Task: estimate the DFT-PBE result for Ti2ZrO6 (titanium zirconium oxide) [Immm].
Answer: cell volume per atom 10.0 Å³/atom